When Zr6GeBi2 in P-62m, hexagonal is calculated with DFT (PBEsol) (remark: without LO-TO splitting), the top zone-centre optical mode is 282 cm^-1.
When a neutral Ta-on-Ru antisite (next to 8 Ru and 4 Ti) in TiTaRu6 in P4/mmm (32-atom cell) is calculated with r2SCAN+SOC, the density of states within about 0.4 eV of the Fermi energy is 1.024 states/eV per atom.
We ran HSEsol on a neutral Sb-on-Au antisite in Sr2Au2Sb in C2/m (30-atom cell) and found that its density of states within about 0.4 eV of the Fermi energy is 0.322 states/eV per atom.
When a substitutional Zn impurity at the Co site in a sheet of CoAlCl6 (1 out of 4) is calculated with HISS (remark: doubtful), the ionisation energy is 9.1 eV.